RbCrSe2O8 (P-3)
functional: r²SCAN
calculated band gap E_g: 2.77 eV

AuCl3 (P21/c), under biaxial strain of +1% in the (001) plane
functional: DD-PBE0
calculated band gap E_g: 3.38 eV

Rb2TeBr2Cl2I2 (C2/m), uniaxial [010] strain of -1.5%
functional: GLLB-SC
calculated band gap E_g: 3.13 eV

Nb7Mo (P4/mmm)
functional: HSE
calculated band gap E_g: 0.00 eV

TaRuPd4 (F-43m), in the TaRuNi4 lattice
functional: GGA-PBEsol
calculated band gap E_g: 0.00 eV

V2Co3NiSi6 (R3m)
functional: r²SCAN
calculated band gap E_g: 0.00 eV

IrAgZnGa (F-43m)
functional: HSE
calculated band gap E_g: 0.00 eV

Cu3Au-type PtCu3, under biaxial strain of -2% in the (110) plane
functional: HSE
calculated band gap E_g: 0.00 eV
measured: unstrained PtCu3 (ordered L1_2, Pm-3m): band gap 0 eV (metallic, no gap)

GeAsSe (Pnna), +4.5% uniaxial strain along [100], other dimensions held
functional: HSE06+D3(BJ)
calculated band gap E_g: 2.09 eV

C2N4O4S3 (C2/c), at 3 GPa
functional: HSE06+D3(BJ)
calculated band gap E_g: 2.50 eV

C12H12Br4CuN2 (P-1), at 8 GPa
functional: r²SCAN
calculated band gap E_g: 0.00 eV

C4H9N7 (P21/m)
functional: rev-vdW-DF2
calculated band gap E_g: 4.92 eV

Pt6Cu3AlIn2 (C2/m)
functional: r²SCAN
calculated band gap E_g: 0.00 eV

C12H4N4S3 (Pna21), at 1.5 GPa
functional: HSE06+D3(BJ)
calculated band gap E_g: 1.80 eV

Cu4Zn2SiGeS8 (C2), +3% uniaxial strain along [010], other dimensions held
functional: r²SCAN
calculated band gap E_g: 1.15 eV

Ca2SiTe4 (Imma), ordered Imma structure with 62% unlike-atom pairs
functional: HSE
calculated band gap E_g: 0.00 eV